BeGeAsP [I212121]
functional: r2SCAN
B/G: 1.30
longitudinal speed of sound: 6.36 km s⁻¹
transverse elastic wave velocity v_t: 3.92 km s⁻¹
average sound velocity: 4.32 km s⁻¹
Debye temperature θ_D: 486 K
κ_min: 1.1 W/mK